[PET-OMAD-S (machine-learned potential)] Ca2Os2Ge2C in C2/m, +1.2% shear deformation between [010] and [001] (remark: without LO-TO splitting): maximum zone-center phonon frequency (no LO-TO splitting) = 931 1/cm
[HISS] Hf2GaSb3 in P-4m2, external pressure of 6 GPa (remark: without LO-TO splitting): maximum zone-center phonon frequency (no LO-TO splitting) = 222 1/cm
[hybrid DFT (HSE06)] CrGe4 in Im-3m (remark: without LO-TO splitting): maximum zone-center phonon frequency (no LO-TO splitting) = 329 1/cm
[DFT-PBEsol] ZnAlBO4 in I-4, (001) biaxial strain, ε = -0.8% (remark: without LO-TO splitting): maximum zone-center phonon frequency (no LO-TO splitting) = 937 1/cm